DFT results

monoclinic hafnium oxide, defect pair of a barium dopant on a hafnium site and a calcium dopant on a hafnium site by hybrid DFT (HSE06) (remark: the host may rearrange around Ba_Hf–Ca_Hf(+1); a lower state of Ba_Hf–Ca_Hf(+1) may be missing; the host may rearrange around Ba_Hf(+1); a lower state of Ba_Hf(+1) may be missing; the host may rearrange around Ca_Hf(0)) => Eb for (Ba_{Hf}–Ca_{Hf})^• from Ba_{Hf}^• + Ca_{Hf}^× (> 0 is attractive) 1.82 eV